Simulation summary

| formula | space group | case | functional | calculated direct band gap [eV] | experiment |
|---|---|---|---|---|---|
| rutile magnesium fluoride (001) surface | - | 4.5 Å thick layer | r²SCAN | 6.613 | bulk MgF2 (P42/mnm): optical gap = 11.8 eV (single crystal) |
| bismuth telluride | #166 | free-standing 2D crystal, layer number N = 1 | LDA | 1.219 | bulk Bi2Te3 (R-3m): smallest direct gap = 0.18 eV |